Calculated properties

* wurtzite SiC, hexagonal wurtzite as starting point: GW (G0W0 from PBE) calculated smallest valence-to-conduction band gap at the same k-point 4.931 eV; vs lab value: SiC (cubic, F-43m): smallest direct gap 6.0 eV (300 K)
* InGaPAs in P-4m2, +1.5% (001) biaxial strain, out-of-plane dimension fixed: PBE0@PBE calculated smallest valence-to-conduction band gap at the same k-point 1.641 eV
* Cu4ClI3 in Cm, at 2 GPa: LDA calculated smallest valence-to-conduction band gap at the same k-point 0.751 eV
* GeSn2N4 in P21/m, +2% uniaxial strain along [001]: HSE06@PBE calculated smallest valence-to-conduction band gap at the same k-point 1.740 eV